Calculations on a neutral N self-interstitial (N_{i}) in zinc germanium nitride (ZnGeN2) (space group P3m1, #156) (36-site supercell) with PBE+D3 (remark: doubtful) yield a net spin moment of the cell of 0.001 μB and a largest spin moment on one atom of 0.000 μB. Calculations on N substituting for O (next to 2 Al and 1 Sc) in GaScAl2O6 (space group Imm2) (1 in 24) with PBEsol yield a net spin moment of the cell of 1.001 μB and a largest spin moment on one atom of 0.508 μB. With LAK, we obtain for a neutral N self-interstitial (N_{i}) in Ge5N8Zr (space group R-3m, #166) (28-site supercell) a net spin moment of the cell of 1 μB and a largest spin moment on one atom of 0.374 μB. Calculations on a neutral Zn vacancy defect (v_{Zn}) in zinc tin nitride (ZnSnN2) (space group R3m, #160) (28-site supercell) with LAK yield a net spin moment of the cell of 2.074 μB and a largest spin moment on one atom of 0.405 μB. With r2SCAN, we obtain for a Hf-on-Sb substitution (Hf_{Sb}) (site 1 of 2) in Bi2GeSb2Te7 (space group P3m1, #156) (1 of 6 replaced) (remark: doubtful) a net spin moment of the cell of 0.474 μB and a largest spin moment on one atom of 0.068 μB. With PBE+D3, we obtain for a neutral As vacancy (next to 3 Al and 1 Ga) in CuPt-ordered GaAlAs2 (space group R3m) (28-atom cell) (remark: doubtful) a net spin moment of the cell of 0.481 μB and a largest spin moment on one atom of 0.074 μB. Calculations on a neutral Bi vacancy defect (v_{Bi}) (site 2 of 2) in AlBi2FeO6 (space group R3, #146) (40-site supercell) with PBEsol (remark: not the ground state) yield a net spin moment of the cell of 17 μB and a largest spin moment on one atom of 3.687 μB. Calculations on a neutral Li interstitial defect (Li_{i}) in H6LaO6Y (space group P-6, #174) (28-site supercell) with mBJ yield a net spin moment of the cell of 1 μB and a largest spin moment on one atom of 0.027 μB. With LDA, we obtain for an Ag-on-Mg substitution (Ag_{Mg}) (site 1 of 2) in magnesium sulfide (MgS) (space group P63mc, #186) (1 of 16 replaced) (remark: doubtful: the moment doesn't fit the electron count, so bands are partly filled on this k-mesh) a net spin moment of the cell of 0.825 μB and a largest spin moment on one atom of 0.174 μB. With LDA, we obtain for a neutral F interstitial defect (F_{i}) in α-cristobalite silica (space group P41212, #92) (24-site supercell) a net spin moment of the cell of 1 μB and a largest spin moment on one atom of 0.215 μB. Calculations on a neutral Mg-on-Fe antisite (Mg_{Fe}) in magnesium ferrite (MgFe2O4) (space group I41/amd, #141) (28-site supercell) with PBEsol (remark: doubtful: the moment doesn't fit the electron count, so bands are partly filled on this k-mesh) yield a net spin moment of the cell of 5.895 μB and a largest spin moment on one atom of 3.685 μB. With WC, we obtain for a neutral Zr vacancy defect (v_{Zr}) in a sheet of HfO3TeZr (24-site supercell) (remark: doubtful) a net spin moment of the cell of 0.444 μB and a largest spin moment on one atom of 0.052 μB.